When triclinic Rb3CaNb4(PO4)8 [P1] is calculated with DFT (PBEsol) (remark: the magnetic order is undecided), the maximum on-site magnetic moment is 0.15 μB, the saturation magnetization is 0.02 T and the absolute DOS spin polarization at EF is 93 %.

We ran r2SCAN meta-GGA on FeCo14Ge [P4/mmm] and found that its maximum on-site magnetic moment is 2.96 μB, its saturation magnetization is 1.83 T, its absolute DOS spin polarization at EF is 60 % and its E(lowest non-FM order) − E(FM) is 85 meV per magnetic atom.

We ran r2SCAN meta-GGA on tetragonal Ti2ZnAl [P4/mmm] (remark: the magnetic order is undecided) and found that its maximum on-site magnetic moment is 0.79 μB, its saturation magnetization is 0.36 T, its absolute DOS spin polarization at EF is 29 % and its E(lowest non-FM order) − E(FM) is 1 meV per magnetic atom.

When Sr16Sc7ZrW8O48 [P1] is calculated with r²SCAN+U (remark: the magnetic order is undecided), the maximum on-site magnetic moment is 0.87 μB, the saturation magnetization is 0.06 T and the E(lowest non-FM order) − E(FM) is -3 meV per magnetic atom.

We ran r2SCAN meta-GGA on monoclinic La18Mn8ZnSb36 [C2] (remark: the magnetic order is undecided) and found that its maximum on-site magnetic moment is 4.10 μB, its saturation magnetization is 0.23 T, its absolute DOS spin polarization at EF is 58 % and its E(lowest non-FM order) − E(FM) is 2 meV per magnetic atom.

When hexagonal NbTe2 [P63/mmc] is calculated with r²SCAN+rVV10 (remark: the magnetic order is undecided), the maximum on-site magnetic moment is 0.63 μB, the saturation magnetization is 0.12 T, the absolute DOS spin polarization at EF is 30 % and the E(lowest non-FM order) − E(FM) is 0.0 meV per magnetic atom.

We ran r2SCAN meta-GGA on hexagonal Sm2Mn12P7 [P-6] (remark: 4f moments left out) and found that its maximum on-site magnetic moment is 3.78 μB, its saturation magnetization is 0.00 T, its absolute DOS spin polarization at EF is 0.00 % and its E(lowest non-FM order) − E(FM) is -104 meV per magnetic atom.

When orthorhombic GdBiSe3 [Pnma] is calculated with r2SCAN meta-GGA (remark: the magnetic order is undecided), the maximum on-site magnetic moment is 7.01 μB, the saturation magnetization is 0.00 T and the E(lowest non-FM order) − E(FM) is -1 meV per magnetic atom.

We ran r2SCAN meta-GGA on cubic Tb4FeGa6Ge6 [Im-3m] (remark: 4f moments left out) and found that its maximum on-site magnetic moment is 2.37 μB, its saturation magnetization is 0.00 T, its absolute DOS spin polarization at EF is 0.00 % and its E(lowest non-FM order) − E(FM) is -127 meV per magnetic atom.

We ran r2SCAN meta-GGA on Sc6RhTe2 [P-62m] (remark: the magnetic order is undecided) and found that its maximum on-site magnetic moment is 0.10 μB, its saturation magnetization is 0.06 T, its absolute DOS spin polarization at EF is 14 % and its E(lowest non-FM order) − E(FM) is 2 meV per magnetic atom.

When monoclinic ScV2O6 [Cm] is calculated with r²SCAN+U (remark: the magnetic order is undecided), the maximum on-site magnetic moment is 0.69 μB, the saturation magnetization is 0.10 T and the E(lowest non-FM order) − E(FM) is 0.0 meV per magnetic atom.

When cubic W3Cr [Fm-3m] is calculated with r2SCAN meta-GGA, the maximum on-site magnetic moment is 0.50 μB, the saturation magnetization is 0.05 T, the absolute DOS spin polarization at EF is 23 % and the E(lowest non-FM order) − E(FM) is 8 meV per magnetic atom.